{"formula": "Mn₃N", "sg": "P6₃22, hexagonal", "xc": "r2SCAN+rVV10", "remark": "not the ground state", "magnetic moment [μB per atom]": 2.29}
{"formula": "MnPb₄", "sg": "Im-3m, cubic", "xc": "PBEsol+SOC", "magnetic moment [μB per atom]": 0.74}
{"formula": "Fe₅Si", "sg": "Cmmm, orthorhombic", "xc": "HSE06 hybrid DFT", "magnetic moment [μB per atom]": 2.39}
{"formula": "ZrTi₂CuCd₂", "sg": "I4/mmm, tetragonal", "xc": "r2SCAN+D3(BJ)-ATM", "magnetic moment [μB per atom]": 0.49}
{"formula": "MnCuF6", "sg": "R-3", "case": "on the lattice of MnAgF6", "xc": "DFT (PBEsol)", "magnetic moment [μB per atom]": 0.50}
{"formula": "Heusler MnCo₂Ge", "xc": "MS2", "magnetic moment [μB per atom]": 1.25, "measured": "saturation moment per atom = 1.28 μB"}
{"formula": "TiMnTe₄", "sg": "P-3m1, trigonal", "case": "+2.25% shear strain between [11-20] and [0001]", "xc": "HSE03", "magnetic moment [μB per atom]": 0.55}
{"formula": "KLu₂FeO₆", "sg": "R-3, rhombohedral", "xc": "HSE06 hybrid DFT", "magnetic moment [μB per atom]": 0.30}
{"formula": "Ta₂Al₅Co", "sg": "Cmmm, orthorhombic", "xc": "optB86b-vdW", "remark": "not the ground state", "magnetic moment [μB per atom]": 0.29}
{"formula": "La₂Mn₂O₃Se₂", "sg": "I4/mmm, tetragonal", "xc": "TASK", "magnetic moment [μB per atom]": 0.00}
{"formula": "NiMoF6", "sg": "R-3", "xc": "r2SCAN+SOC", "magnetic moment [μB per atom]": 0.00}
{"formula": "Ag2NiSnS4", "sg": "Fmm2", "xc": "HSE06 hybrid DFT", "magnetic moment [μB per atom]": 0.00}